a-SiO2 with an OH site density of 4.1 sites/nm², reaction Mo(CO)6 → Mo(CO)5* + CO at a full inhibitor layer of acetic acid (bound by AcOH + OH* → C2H3O2* + H2O; 3.4 per nm²), less one molecule per cell,, cell footprint 1.45 nm², gas pressure set to 10 Pa by transition-state theory on HSE06-D3(BJ)//r2SCAN+rVV10 (remark: not checked against measurements; one patch of a glass that a learned potential made; the slab has a lower form; with estimated vibrations) => Arrhenius activation energy of the surface reaction starting from the adsorbed state at 250 °C 1.34 eV, log k (base 10, k in s⁻¹) for the surface reaction from the adsorbed state at 250 °C 0.2, decadic logarithm of the reverse reaction rate constant, k in s⁻¹, at 250 °C 9.9, EA (Arrhenius) for volatile product desorption at 250 °C 0.08 eV, log10 of the desorption rate constant of the gaseous product in s⁻¹ at 250 °C 12.7, log10 of the reaction probability at 250 °C -11.1